LiAgZnSiSe3Te (space group No. 1) by optB88-vdW -> mean electron mass 0.15 m_e
Li3BiS4 (space group No. 121) by r2SCAN meta-GGA -> mean electron mass 0.77 m_e
Mg6GeO8 (space group No. 225) by DFT (PBEsol) -> mean electron mass 0.36 m_e
Ga7P6As (space group No. 160) by DFT (PBEsol) (remark: doubtful) -> mean electron mass 0.30 m_e
Ga3AlP3Sb (space group No. 160) by HSE06 hybrid DFT -> mean electron mass 0.20 m_e
Cu2InAlS4 (space group I-42m) by HISS -> mean electron mass 0.24 m_e
Co4P4SeS3 (space group No. 146) by HLE16 (remark: doubtful) -> mean electron mass 3.10 m_e
CaInLiS3 (space group No. 12) by r2SCAN+rVV10 -> mean electron mass 0.92 m_e